Within r2SCAN meta-GGA, CaCo2SiGa (space group I4mm, tetragonal) (on the lattice of CaCo2SiSb) is found to have a theoretical bandgap energy of 0.00 eV.

Within GGA-PBEsol, Ag3AlGa2S6 (space group P31m) (remark: doubtful) is found to have an orientationally averaged effective hole mass (harmonic average) of 0.546 m_e.